{"compound": "TiGe3O8", "space_group": "P-4m2", "method": "DFT-r2SCAN", "remark": "doubtful: the cell and its end members may not have kept one structure", "enthalpy of mixing ΔH_mix from the Fd3̄m end members TiO₂ and GeO₂ [meV per atom]": -22.49}